First-principles data

r²SCAN run on BiBaSe2F (P4/nmm, no. 129), uniaxially strained by +1.5% along [110] finished: atomic volume = 27 Å3/atom
r²SCAN run on Cu3NiPt2 (C2/m, no. 12) finished: atomic volume = 13 Å3/atom
PBEsol run on AgIrW2 (Pmm2, no. 25), under an applied pressure of 4 GPa finished: atomic volume = 15 Å3/atom
mBEEF run on AlMgB4 (P6/mmm, no. 191) finished: atomic volume = 9 Å3/atom
PBEsol run on Ga2Pd2PtLa (Cmmm, no. 65), -2.4% (010) biaxial strain finished: atomic volume = 17 Å3/atom
HISS run on Hf3Al (Pm-3n) finished: atomic volume = 21 Å3/atom
PBEsol run on sigma-AlTa2, +1.2% (110) biaxial strain finished: atomic volume = 17 Å3/atom
PBEsol run on ordered Ta0.4Nb0.6 (I4/mmm, no. 139) finished: atomic volume = 18 Å3/atom